1. rocksalt rubidium chloride [Fm-3m], under an applied pressure of 0.5 GPa: PBE0 calculated band-gap energy 7.09 eV; vs observed: RbCl (Fm-3m) at ambient pressure: band gap = 8.3 eV